Calculated properties

## monoclinic Si₂GeO₆ [C2], uniaxial strain ε = +1% along [010]
PBE results
distance from Ge to its farthest first-shell neighbor: 1.747 Å

## orthorhombic YCuTi₂O₆ [Pmn2₁]
PBEsol results
calculated bandgap energy: 0.72 eV